DFT results

The (1 0 0) surface of NiSi in No. 59 (thickness t = 10.4 Å) was studied in GGA-PBEsol, where its average nearest-neighbor distance ⟨dNN⟩ equals 2.309 Å, its vertical distance between the film's topmost and bottommost nuclei equals 8.827 Å and its minimum atomic pair distance r_min equals 2.241 Å.